{"formula": "NiO", "sg": "Fm-3m", "case": "start: HSE06", "xc": "spin-polarised G0W0 from HSE06 (with r²SCAN+U's spin-orbit coupling added)", "band gap by G0W0 from HSE06 with spin-orbit coupling [eV]": 5.00, "splitting of the conduction edge between the spins by G0W0 from HSE06 with spin-orbit coupling [eV]": 0.00, "margin from the conduction edge up to the lowest empty d level by G0W0 from HSE06 with spin-orbit coupling [eV]": 0.54}
{"formula": "ScV2O6", "sg": "Cm", "case": "start: HSE06", "xc": "spin-polarised G0W0 from HSE06 (with r²SCAN+U's spin-orbit coupling added)", "band gap by G0W0 from HSE06 with spin-orbit coupling [eV]": 2.27, "splitting of the conduction edge between the spins by G0W0 from HSE06 with spin-orbit coupling [eV]": 0.00, "margin from the conduction edge up to the lowest empty d level by G0W0 from HSE06 with spin-orbit coupling [eV]": 0.00}
{"formula": "Al2VO5", "sg": "Cmcm", "case": "start: HSE06", "xc": "spin-polarised G0W0 from HSE06 (with r²SCAN+U's spin-orbit coupling added)", "band gap by G0W0 from HSE06 with spin-orbit coupling [eV]": 2.86, "splitting of the conduction edge between the spins by G0W0 from HSE06 with spin-orbit coupling [eV]": 0.67, "margin from the conduction edge up to the lowest empty d level by G0W0 from HSE06 with spin-orbit coupling [eV]": 0.00}